Calculated properties

When a surface Mo atom (bonded to 2 O and 10 Mo, and to N of the adsorbate; 1.0 Å below the adsorbate-free surface's top heavy atom) beside reacted Hf(NMe2)4 (split into C6H18HfN3 (on Mo and O) and C2H6N (on Mo)) on half-monolayer (2×1) phase of O in triply coordinated sites on Mo(110) (coverage 0.89 per nm²) is calculated with r2SCAN ΔSCF on r2SCAN+rVV10 geometries (remark: its lab check passed, but had no case like this; other products may be lower), the Mo 3d5/2 binding energy (referenced to the Fermi level, calibrated to one measured line) is 228.40 eV, the Mo 3d5/2 BE shift from the substrate signal is 0.50 eV, the initial-state contribution to the substrate-referenced molybdenum 3d5/2 binding-energy shift is 0.55 eV and the Mo 3d5/2 core-level shift from the substrate line (final-state part only) is -0.05 eV.